DFT results

compound, space group, system, theory, remark, result
an adlayer of NH2 on Co/Si-terminated CoSi2(110), -, 1.21 nm² cell, rev-vdW-DF2, the surface itself rearranges; at best metastable in rev-vdW-DF2, work function at an adsorbate density of 14.0 nm⁻² 2.51 eV; Bader net charge per adsorbed species (mean) at 14.0/nm² -0.70 e
"CH(ads) on NiSi(111), mixed Ni–Si termination", -, 1.16 nm² cell, rev-vdW-DF2, -, work function at an adsorbate density of 0.9 nm⁻² 4.78 eV; Bader net charge per adsorbed species (mean) at 0.9/nm² -1.69 e; work function at an adsorbate density of 3.5 nm⁻² 4.38 eV; Bader net charge per adsorbed species (mean) at 3.5/nm² -1.69 e; work function at an adsorbate density of 5.2 nm⁻² 4.16 eV; Bader net charge per adsorbed species (mean) at 5.2/nm² -1.68 e
cubic Mo, "Im-3m, #229", "freestanding [100]-oriented nanowire, 0.62 nm in diameter,, 6 atoms per repeat", r2SCAN, this method missed its lab check on elements' work functions, WF 3.63 eV
cubic Au, "Fm-3m, #225", "substrate-free layer, 3.1 nm thick, parallel to the (100) plane, 15 atomic layers", RPBE on rescaled r2SCAN geometries, this method missed its lab check on elements' work functions, WF 4.89 eV